Calculated properties

Q: What does PET-OMat-S (machine-learned potential) give for monoclinic Hg$_2$MgZn$_3$S$_6$ in Cm, no. 8?
A: The lowest optical phonon at the zone centre (negative if imaginary) is 23.78 cm⁻¹.

Q: What does r2SCAN give for monoclinic SbNO in Cc, no. 9 (+1% biaxial strain in the (001) plane, other dimensions held)?
A: The lowest optical phonon at the zone centre (negative if imaginary) is 130.4 cm⁻¹, the mean electronic relative permittivity is 3.877 and the long-wavelength refractive index (mean over directions) is 1.969.

Q: What does PBEsol give for SrMg3La2 in P4/mmm?
A: The lowest optical phonon at the zone centre (negative if imaginary) is 70.23 cm⁻¹, the resistivity from phonons at 300 K (in the basal plane) is 71.93 μΩ cm, the resistivity from phonons at 300 K (along c) is 77.26 μΩ cm, the electron-phonon coupling constant λ is 0.486 and the electrons' mean free path at 300 K is 3.325 nm.

Q: What does PET-OMAD-S+D3(BJ) (machine-learned potential) give for hexagonal WMo$_3$Se$_8$ in P$\bar{6}$m2, no. 187?
A: The lowest optical phonon at the zone centre (negative if imaginary) is 21.92 cm⁻¹.

Q: What does PBEsol give for Ga4AlBN6 in R3 (-2% uniaxial strain along [0001])?
A: The lowest optical phonon at the zone centre (negative if imaginary) is 161.1 cm⁻¹, the mean electronic relative permittivity is 5.547, the long-wavelength refractive index (mean over directions) is 2.355 and the birefringence (extraordinary less ordinary index) is 0.041.

Task: estimate the HSE06 result for orthorhombic SnZn$_4$S$_5$ in Imm2, no. 44.
Answer: lowest optical phonon at the zone centre (negative if imaginary) 31.92 cm⁻¹

Task: estimate the r2SCAN result for tetragonal Nb$_3$Mo$_4$Cu in I4/mmm, no. 139.
Answer: lowest optical phonon at the zone centre (negative if imaginary) 106.0 cm⁻¹

Q: What does r2SCAN give for orthorhombic V$_5$Os in Cmmm, no. 65?
A: The lowest optical phonon at the zone centre (negative if imaginary) is 188.8 cm⁻¹.

Q: What does PBEsol give for cubic CdSc$_3$C in Pm$\bar{3}$m, no. 221?
A: The lowest optical phonon at the zone centre (negative if imaginary) is 123.2 cm⁻¹.

Task: estimate the r2SCAN result for trigonal Ag$_2$ZrP$_2$ in P$\bar{3}$m1, no. 164.
Answer: lowest optical phonon at the zone centre (negative if imaginary) 77.89 cm⁻¹

Q: What does PET-OMat-S (machine-learned potential) give for Nb2CuCS2 in P3m1 (-0.5% biaxial strain in the (11-20) plane)?
A: The lowest optical phonon at the zone centre (negative if imaginary) is 84.35 cm⁻¹.

Task: estimate the PET-OMAD-S (machine-learned potential) result for tetragonal CdHg$_4$SSe$_4$ in I$\bar{4}$m2, no. 119.
Answer: lowest optical phonon at the zone centre (negative if imaginary) 18.40 cm⁻¹

Q: What does MACE-MPA-0 (machine-learned potential) give for orthorhombic Ag$_3$Pt$_5$ in Amm2, no. 38?
A: The lowest optical phonon at the zone centre (negative if imaginary) is 43.62 cm⁻¹.

Task: estimate the PET-MAD-S 1.6 (machine-learned potential) result for Sr2CuO4 in I4/mmm (at 4 GPa).
Answer: lowest optical phonon at the zone centre (negative if imaginary) 136.4 cm⁻¹

Task: estimate the PBEsol result for orthorhombic Li$_2$PbSe$_3$ in Imm2, no. 44.
Answer: lowest optical phonon at the zone centre (negative if imaginary) 32.21 cm⁻¹

Task: estimate the HISS result for CaZr2Ir2 in I4/mmm.
Answer: lowest optical phonon at the zone centre (negative if imaginary) 105.0 cm⁻¹

Task: estimate the PBEsol result for monoclinic CsRbSn$_2$F$_6$ in Pm, no. 6 (on the lattice of CsRbGe2F6).
Answer: lowest optical phonon at the zone centre (negative if imaginary) 37.05 cm⁻¹

Q: What does HISS give for hexagonal HfZr$_2$ in P6/mmm, no. 191?
A: The lowest optical phonon at the zone centre (negative if imaginary) is 99.31 cm⁻¹.

Task: estimate the r2SCAN result for tetragonal InGa$_2$Al$_2$N$_5$ in I$\bar{4}$m2, no. 119.
Answer: lowest optical phonon at the zone centre (negative if imaginary) 106.5 cm⁻¹, mean lattice thermal conductivity at 300 K 72.89 W/(m K), lattice thermal conductivity across the c axis at 300 K 91.18 W/(m K) and mean lattice thermal conductivity at 300 K with a single isotope of each element 77.32 W/(m K)

Task: estimate the rVV10 result for monoclinic B$_2$BrI$_5$ in Pm, no. 6 (at 2 GPa).
Answer: lowest optical phonon at the zone centre (negative if imaginary) 39.02 cm⁻¹

Q: What does GFN1-xTB (tight binding) give for rhombohedral In$_2$Ga$_2$AlP$_5$ in R3m, no. 160?
A: The lowest optical phonon at the zone centre (negative if imaginary) is 37.03 cm⁻¹.

Task: estimate the r²SCAN+D3(BJ) result for α-Bi2SeO5 in Aem2 (+0.8% uniaxial strain along [001]).
Answer: lowest optical phonon at the zone centre (negative if imaginary) 11.66 cm⁻¹

Q: What does r2SCAN give for monoclinic Cu$_2$ZnIn$_2$Se$_4$S in Cm, no. 8?
A: The lowest optical phonon at the zone centre (negative if imaginary) is 42.15 cm⁻¹.

Task: estimate the HSE06 result for rhombohedral Mo$_2$NiAl$_3$ in R$\bar{3}$m, no. 166.
Answer: lowest optical phonon at the zone centre (negative if imaginary) 144.2 cm⁻¹